Calculated properties

HSE06 gives a sheet of PbBi2Te4 a calculated direct band gap of 1.635 eV.

TPSS predicts that ordered Mg3Sb1.5As0.5 (No. 166) (at 2 gigapascals) has a calculated direct band gap of 0.352 eV.

GW (G0W0 from PBE) predicts that SnSi2C3 (P3m1) has a calculated direct band gap of 3.152 eV.

PBE0@PBE predicts that Li2TaNbO6 (R3) has a calculated direct band gap of 6.753 eV.